Computed values

| Compound | Symmetry | Functional | Remark | ΔH$_{mix}$ relative to Sc$_5$InN$_6$ (C2/m) and Y$_5$InN$_6$ (C2/m) [meV atom⁻¹] |
|---|---|---|---|---|
| Y3Sc2InN6 | Cm | GGA-PBEsol | doubtful: it includes the strain energy of another functional's geometry | 42.98 |